Task: estimate the r²SCAN on r²SCAN+rVV10 geometries result for a surface Ga atom (bonded to 3 O; 1.3 Å below the adsorbate-free surface's top heavy atom) beside reacted AlMe2Cl (split into CH3AlCl (on O) and CH3 (on O)) on bare a-InGaZnO₄ (coverage 0.86 per nm²) (remark: one small patch, and a learned potential made the glass; other products may be lower).
Answer: ground-state Bader charge of Ga 1.34 e and final-state partial charge on Ga from Bader analysis, including the charge of the core hole 1.52 e